At the mBEEF level, rhombohedral intermetallic Cs$_3$K$_2$LiBi$_2$ (R$\bar{3}$m, #166) shows an enthalpy of formation of -0.45 eV/atom.
At the r2SCAN level, monoclinic Ga$_6$Al$_4$AsN$_3$P$_6$ (C2, #5) shows an enthalpy of formation of -0.57 eV/atom.
According to PBEsol, Ti6CuGa2 (P-62m) has an enthalpy of formation of -0.28 eV/atom.
According to HSE06, Zn2Cd2STe3 (Cmm2) has an enthalpy of formation of -0.61 eV/atom.
At the PBEsol level, Ba3FeRuZnO9 (P3m1) (remark: not the ground state) shows an enthalpy of formation of -1.91 eV/atom.
According to MS1, BaIrCu (C2/m) (remark: doubtful: it includes the strain energy of another functional's geometry) has an enthalpy of formation of -0.02 eV/atom.
At the SevenNet-0 (machine-learned potential) level, rhombohedral yttrium indium phosphide Y$_2$InP (R$\bar{3}$m, #166) shows an enthalpy of formation of -1.04 eV/atom.
At the HSE06 level, orthorhombic niobium rhodium arsenide NbRhAs (Pnma, #62) shows an enthalpy of formation of -0.83 eV/atom.